DFT results

DFT (r2SCAN) run on sinoite (Si2N2O), P substituting for Si paired with P substituting for Si (PSi–PSi), charge state 0, C1 symmetry finished: defect bond length d_P-N (shortest) = 1.533 Å, total spin magnetic moment = 0 μB